Computed values

| crystal | space group | system | method | remark | result |
|---|---|---|---|---|---|
| Y3ZnN | Cmcm | (100) surface, 7.0 Å film | DFT-PBEsol | - | N(E) within ~0.4 eV of E$_F$ 0.728 states/eV per atom |
| VW4Sn | Amm2 | - | DFT (LDA) | - | N(E) within ~0.4 eV of E$_F$ 0.713 states/eV per atom |
| hexagonal Cs$_2$Mo$_3$As$_3$ | No. 187 | P replacing As (site 2 of 2), 1-in-12 replacement | hybrid DFT (HSE06) | - | N(E) within ~0.4 eV of E$_F$ 0.280 states/eV per atom |
| tetragonal Ta$_4$WCr | No. 123 | neutral Ta-site vacancy (next to 1 Cr, 9 Ta and 4 W), periodic cell with 24 atoms | r²SCAN+rVV10 | - | N(E) within ~0.4 eV of E$_F$ 0.951 states/eV per atom; electron spin polarization in an energy window around E$_F$ -12.97 %; total spin magnetic moment of the cell 2.748 Bohr magnetons; largest atomic spin magnetic moment 1.774 Bohr magnetons |
| cubic PdIn | No. 221 | - | DFT-PBEsol | - | N(E) within ~0.4 eV of E$_F$ 0.342 states/eV per atom |
| Sr2AuCu3Sn4 | P-4m2 | - | optB88-vdW | - | N(E) within ~0.4 eV of E$_F$ 0.420 states/eV per atom |
| hexagonal PtAu$_{15}$ | No. 187 | Zn replacing Au (site 2 of 5), 2.22% Zn doping | DFT (LDA) | - | N(E) within ~0.4 eV of E$_F$ 0.295 states/eV per atom |
| rhombohedral In$_2$Ga$_2$N$_3$As | No. 160 | neutral N-site vacancy (next to 1 Ga), periodic cell with 32 atoms | mTASK | - | N(E) within ~0.4 eV of E$_F$ 0.105 states/eV per atom |
| PtNi6Sn | P-6m2 | - | DFT-PBEsol | - | N(E) within ~0.4 eV of E$_F$ 1.446 states/eV per atom; electron spin polarization in an energy window around E$_F$ -22.72 %; largest atomic spin magnetic moment 0.291 Bohr magnetons |
| monoclinic TaW$_3$S$_5$Se$_3$ | No. 6 | Mo replacing W (next to 2 S and 4 Se), 1-in-6 replacement | GFN1-xTB (tight binding) | doubtful: the cells may differ in a second way, such as a distortion that only some of them made, so their differences needn't come from the stated change | N(E) within ~0.4 eV of E$_F$ 0.276 states/eV per atom |
| monoclinic Al$_6$N$_3$P$_2$As | No. 6 | Sn replacing As, 1-in-4 replacement | DFT-PBEsol | - | N(E) within ~0.4 eV of E$_F$ 0.083 states/eV per atom |
| orthorhombic Sc$_4$AgAl$_3$ | No. 47 | Zr replacing Sc (next to 8 Al), 1-in-16 replacement | r²SCAN+SOC | - | N(E) within ~0.4 eV of E$_F$ 0.654 states/eV per atom |
| cubic Sr$_2$TiRuO$_6$ | No. 225 | K replacing Sr, 1-in-8 replacement | DFT-PBEsol | - | N(E) within ~0.4 eV of E$_F$ 0.308 states/eV per atom; electron spin polarization in an energy window around E$_F$ -23.53 %; total spin magnetic moment of the cell 8.25 Bohr magnetons; largest atomic spin magnetic moment 1.157 Bohr magnetons |
| tetragonal CrMnAs | No. 129 | Zn replacing Mn, 1-in-8 replacement | hybrid DFT (HSE06) | - | N(E) within ~0.4 eV of E$_F$ 0.257 states/eV per atom; electron spin polarization in an energy window around E$_F$ -22.30 %; total spin magnetic moment of the cell 2.235 Bohr magnetons; largest atomic spin magnetic moment 3.997 Bohr magnetons |
| tetragonal CoNi$_6$Cu | No. 123 | Pd replacing Ni (next to 4 Co and 8 Ni), 1-in-24 replacement | N12 | - | N(E) within ~0.4 eV of E$_F$ 1.330 states/eV per atom; electron spin polarization in an energy window around E$_F$ -59.31 %; total spin magnetic moment of the cell 18.53 Bohr magnetons; largest atomic spin magnetic moment 1.655 Bohr magnetons |
| tetragonal Hf$_4$Ir$_3$Cu | No. 139 | Ag replacing Ir (8-fold site), 1-in-12 replacement | DFT-PBEsol | - | N(E) within ~0.4 eV of E$_F$ 0.642 states/eV per atom |
| orthorhombic HfWSi | No. 62 | C replacing Si, 1-in-8 replacement | SCAN+rVV10 | - | N(E) within ~0.4 eV of E$_F$ 0.380 states/eV per atom |
| tetragonal LaFeCoB$_2$ | No. 119 | - | hybrid DFT (HSE06) | doubtful: the average over energy may be far from the value at the Fermi level itself, and can even change the other way | N(E) within ~0.4 eV of E$_F$ 0.265 states/eV per atom |
| BaNiRuGe2 | I-4m2 | neutral Ge-on-Ni antisite, 25-atom cell | optPBE-vdW | - | N(E) within ~0.4 eV of E$_F$ 0.559 states/eV per atom |
| orthorhombic YScPd | No. 62 | - | DFT (r2SCAN) | - | N(E) within ~0.4 eV of E$_F$ 1.031 states/eV per atom |
| rhombohedral GeSi$_8$C | No. 160 | Ga replacing Si (site 1 of 8), 1-in-32 replacement | GFN1-xTB (tight binding) | - | N(E) within ~0.4 eV of E$_F$ 0.151 states/eV per atom |
| Au6CuAl2 | Fmmm | Ge substituting for Al, 1 in 6 | r²SCAN+SOC | - | N(E) within ~0.4 eV of E$_F$ 0.292 states/eV per atom |
| Y2AsSb | R-3m | - | r²SCAN+SOC | - | N(E) within ~0.4 eV of E$_F$ 0.122 states/eV per atom |
| tetragonal Ti$_2$TaRu$_4$Al | No. 123 | Fe replacing Ru, 1-in-16 replacement | r²SCAN+rVV10 | - | N(E) within ~0.4 eV of E$_F$ 0.168 states/eV per atom |
| rhombohedral Ba$_2$Pd$_6$GaAs | No. 166 | neutral Ga interstitial, periodic cell with 30 atoms | DFT-PBEsol | - | N(E) within ~0.4 eV of E$_F$ 0.353 states/eV per atom |
| LaCuO3 | R-3c | Ag substituting for Cu, 1 in 8 | hybrid DFT (HSE06) | - | N(E) within ~0.4 eV of E$_F$ 0.178 states/eV per atom |
| trigonal ordered Zr$_{0.25}$Ti$_{0.75}$V$_2$ | No. 156 | Ta replacing Ti (next to 1 Ti, 12 V and 3 Zr), 1-in-9 replacement | optPBE-vdW | - | N(E) within ~0.4 eV of E$_F$ 1.616 states/eV per atom |
| orthorhombic NbIr | No. 62 | - | DFT-PBEsol | - | N(E) within ~0.4 eV of E$_F$ 0.728 states/eV per atom |
| C15 TaV$_2$ | No. 227 | Mn replacing Ta, 1-in-8 replacement | DFT (r2SCAN) | - | N(E) within ~0.4 eV of E$_F$ 1.165 states/eV per atom; electron spin polarization in an energy window around E$_F$ -8.42 %; total spin magnetic moment of the cell 0.954 Bohr magnetons; largest atomic spin magnetic moment 3.370 Bohr magnetons |
| SrPdP | P213 | Co substituting for Pd, 1 in 8 | r²SCAN+rVV10 | - | N(E) within ~0.4 eV of E$_F$ 0.388 states/eV per atom |
| tetragonal ordered CuGa$_{0.5}$Al$_{1.5}$ | No. 115 | - | DFT-PBEsol | doubtful | N(E) within ~0.4 eV of E$_F$ 0.309 states/eV per atom |
| cubic U$_3$As$_4$ | No. 220 | neutral U-site vacancy, periodic cell with 28 atoms | hybrid DFT (HSE06) | - | N(E) within ~0.4 eV of E$_F$ 0.329 states/eV per atom; electron spin polarization in an energy window around E$_F$ 45.26 %; total spin magnetic moment of the cell 18.18 Bohr magnetons; largest atomic spin magnetic moment 1.870 Bohr magnetons |